Simulation summary

compound  space group  method  E_form [eV per atom]
Cu₃AuIn₅Sn₃  Cm, #8  r²SCAN  -0.08
C₁₂H₄F₄Cl₂O₂  P1̄, #2  rVV10  -0.48
Zn₄SeSTe₂  I4̄, #82  PBEsol  -0.55
HfTa₂Fe₃  P4/mmm, #123  LDA  -0.28